Simulation summary

According to r2SCAN+rVV10, rhombohedral Ta2VSe4S2 (space group R3m, No. 160) has a states at Fermi level with spin-orbit coupling of 0.38 per eV per atom.
According to r2SCAN meta-GGA, Mg2Ti2Ir3 (space group R-3m) has a states at Fermi level with spin-orbit coupling of 0.64 per eV per atom and a cohesive energy with spin-orbit coupling of 5.24 eV/atom.